First-principles data

According to r2SCAN+rVV10, the ligand transfer F* + SnCl4 → Cl* + SnFCl3, which hands Cl to a top In atom (originally bonded to 3 O and 3 F) on fluorinated In2O3(111) surface of the bixbyite phase at a F coverage of 3.4 nm⁻² (1.78 nm² cell) has a chlorine-indium distance in the transition-state geometry, for the bond that forms of 2.69 Å, a tin-fluorine distance in the transition-state geometry, for the bond that forms of 2.06 Å, a r(Sn-Cl) at the TS, bond broken of 2.63 Å and a lower bound on the imaginary frequency of the first-order saddle point of 30 cm⁻¹.